Calculated properties

Within LDA, ZnAl₂B₆ (space group P6/mmm, #191) (P6/mmm ordered phase, 50% dissimilar pairs) is found to have a D(E) averaged from about 0.4 eV below to about 0.4 eV above EF of 0.114 states/eV per atom.
Y3PdZn2 (space group P4/mmm) (-2.4% uniaxial strain along [001]) was studied in PBEsol+DMFT, where its theoretical band gap equals 0.00 eV.